Nb2Co3Ge (11-22) [#194] by r²SCAN (remark: on (11−22), next to Co and Nb) => r2SCAN dissociative adsorption energy of H2O (adjacent fragments) -2.41 eV
La5Te7 (12-1) [#2] by r²SCAN (remark: on (12−1), O next to La, H to Te) => r2SCAN dissociative adsorption energy of H2O (adjacent fragments) -0.20 eV
MoGe2 [Pnma], (102) surface by r²SCAN (remark: on (102), O next to Ge and Mo, H to Ge) => r2SCAN dissociative adsorption energy of H2O (adjacent fragments) -0.99 eV
osbornite (titanium nitride), (100) slab by r²SCAN (remark: on (100), O next to Ti, H to N) => r2SCAN dissociative adsorption energy of H2O (adjacent fragments) -0.44 eV
Ti4C3N [Pm-3m], (100) surface by r²SCAN (remark: on the Ti2CN side of (100), O next to Ti, H to C) => r2SCAN dissociative adsorption energy of H2O (adjacent fragments) -0.67 eV
Au3Zn (201) [#64] by r²SCAN (remark: on (201), O next to Au and Zn, H to Au) => r2SCAN dissociative adsorption energy of H2O (adjacent fragments) 0.44 eV
NiTi6N4 (130) [#63] by r²SCAN (remark: on (130), O next to Ti, H to Ni and Ti) => r2SCAN dissociative adsorption energy of H2O (adjacent fragments) -3.31 eV
Ti2Nb3C5 [Immm], (001) surface by r²SCAN (remark: on (001), O next to Ti, H to C) => r2SCAN dissociative adsorption energy of H2O (adjacent fragments) -0.66 eV
Ca2Au3Ga5 (101) [#72] by r²SCAN (remark: on (101), O next to Ca, H to Au and Ga) => r2SCAN dissociative adsorption energy of H2O (adjacent fragments) -0.14 eV
MnFe3Al4 (104) [#123] by r²SCAN (remark: on (104), O next to Al, H to Fe) => r2SCAN dissociative adsorption energy of H2O (adjacent fragments) -1.17 eV
HfGa2 (116) [#141] by r²SCAN (remark: on (116), next to Hf) => r2SCAN dissociative adsorption energy of H2O (adjacent fragments) -1.78 eV
Hf2NbIn (001) [#123] by r²SCAN (remark: on the Hf side of (001), O next to Hf, H to Hf and Nb) => r2SCAN dissociative adsorption energy of H2O (adjacent fragments) -2.73 eV
La5Sn2Te2 (100) [#64] by r²SCAN (remark: on (100), next to La) => r2SCAN dissociative adsorption energy of H2O (adjacent fragments) -3.19 eV
Hf2Co3Ni4 (001) [#12] by r²SCAN (remark: on (001), next to Hf and Ni) => r2SCAN dissociative adsorption energy of H2O (adjacent fragments) -2.28 eV
iron monoaluminide (FeAl) [#123], (101) slab by r²SCAN (remark: on (101), O next to Al, H to Fe) => r2SCAN dissociative adsorption energy of H2O (adjacent fragments) -1.22 eV
ZrVW [Imma], (121) surface by r²SCAN (remark: on (121), O next to V and Zr, H to V, W and Zr) => r2SCAN dissociative adsorption energy of H2O (adjacent fragments) -3.36 eV
L10 MnGa (101) by r²SCAN (remark: on (101), O next to Ga and Mn, H to Mn) => r2SCAN dissociative adsorption energy of H2O (adjacent fragments) -0.76 eV
SrCu2Al3 (10-10) [#191] by r²SCAN (remark: on the SrAl side of (10−10), next to Al and Sr) => r2SCAN dissociative adsorption energy of H2O (adjacent fragments) -2.47 eV
TiW2 [P-3m1], (01-11) surface by r²SCAN (remark: on (01−11), next to Ti and W) => r2SCAN dissociative adsorption energy of H2O (adjacent fragments) -2.83 eV
spinel MnSc2Se4 (310) by r²SCAN (remark: on (310), O next to Sc, H to Se) => r2SCAN dissociative adsorption energy of H2O (adjacent fragments) -1.48 eV
MnFeB3 (131) [#63] by r²SCAN (remark: on (131), O next to B, H to B and Fe) => r2SCAN dissociative adsorption energy of H2O (adjacent fragments) -1.06 eV
C40 niobium disilicide (10-11) [#180] by r²SCAN (remark: on (10−11), O next to Nb and Si, H to Si) => r2SCAN dissociative adsorption energy of H2O (adjacent fragments) -0.64 eV
Mn5Ga (010) [#65] by r²SCAN (remark: on the Mn side of (010), next to Mn) => r2SCAN dissociative adsorption energy of H2O (adjacent fragments) -2.02 eV
Fe2Co2Al [I4/mmm], (110) surface by r²SCAN (remark: on (110), next to Co and Fe) => r2SCAN dissociative adsorption energy of H2O (adjacent fragments) -1.37 eV